First-principles data

| Compound | Symmetry | Functional | Result |
|---|---|---|---|
| La₂MgAl₂ | P4/mbm | DFT-r2SCAN | perceptual lightness L* 81; CIELAB a* -1; yellowness (b*) -1; metric chroma C*ab 1 |
| CaRh2In9 | P6/mmm | DFT-r2SCAN | imaginary part of the interband dielectric function at 3 eV 14; imaginary part of the interband dielectric function at 5 eV 5.2 |
| C₁₅H₁₈N₂O | P1 | r2SCAN+rVV10 shifted to the HSE06 gap | index of refraction at 589 nm along a principal axis tilted 38° from a 1.70; RI (λ = 589 nm, close to the ac-plane normal) 1.72; refractive index at 589 nm at 42° to the c axis 1.82 |
| TlBH₄ | F-43m | r2SCAN shifted to the HSE06 gap with spin–orbit coupling | refractive index in the long-wavelength limit 1.91; electronic contribution to the dielectric constant 3.65; real part of the complex refractive index at 589 nm 1.97; νd 21; direct absorption onset at α = 1 μm⁻¹ 4.47 eV; calculated absorption threshold measured from the band-gap energy 0.04 eV |
| Ag3AsS4 | Pmn21 | DFT-r2SCAN | energy spacing of the two uppermost valence bands 0.00 eV |
| C₁₆H₁₂FNO₃ | P-1 | r2SCAN+rVV10 | ΔE_hull 240 meV atom⁻¹; cohesive energy Ec 5.26 eV per atom; ρ_calc 1.52 g/cm^3 |
| P | Pmna | r2SCAN+rVV10 | imaginary part of the interband dielectric function at 3 eV 5.9; imaginary part of the interband dielectric function at 5 eV 17 |
| Cs4PbGe3Cl12 | Im-3m | r2SCAN+rVV10 | occupied Ge 4s band centre relative to the VBM -7.12 eV; Ge 4p electron count per atom (filled states) 1.6; Cl 3p electron count per atom (filled states) 5.5; occupied Cl 3p band centre relative to the VBM -3.82 eV |
| AuO | P21/c | DFT-r2SCAN | average electron effective mass 0.88 m0 |
| Er₃Cu₄Sn₄ | C2/m | DFT-r2SCAN | spectral reflectance R(λ) at 450 nm 51 %; spectral reflectance R(λ) at 550 nm 49 %; spectral reflectance R(λ) at 633 nm 48 %; spectral reflectance R(λ) at 650 nm 49 % |
| Mg2Co12P7 | P-6 | DFT-r2SCAN | nearest-neighbour bond length d(Co–P) 2.11 Å; nearest-neighbour bond length d(Mg–P) 2.72 Å |
| MoRh₂Cu | Pmmn | DFT-r2SCAN | mean Bader basin volume V_Bader of Mo 12.9 Å3; mean Bader basin volume V_Bader of Rh 15.3 Å3; mean Bader basin volume V_Bader of Cu 10.9 Å3 |
| Ce₄ThN₅H₄ | I-4 | DFT-r2SCAN | average electron effective mass 22.00 m0 |
| AgZnAsS₃ | Cc | DFT-HSE06 | calculated band gap Eg 2.89 eV |
| Li₃Ca₂PaSe₆ | C2/m | DFT-HSE06 | calculated band gap Eg 2.84 eV |
| Cs2In7Bi | P-4m2 | DFT-r2SCAN | ħω_p (intraband, unscreened) 3.50 eV; smallest principal value of unscreened ħω_p 1.33 eV; position of the lowest plasmon resonance 9.22 eV; Q_LSP (−ε′/ε″) at 633 nm 0.15; αs (opaque sample) 43 %; luminous transmittance T_lum for a 10 nm thin film 28 % |